DFT results

CdBe3Te4 (Cm) by LAK → calculated direct gap E_g,dir 2.349 eV